crystal, space group, functional, enthalpy of formation [eV per atom]
ThFe₁₂, Cmmm, r²SCAN, 0.20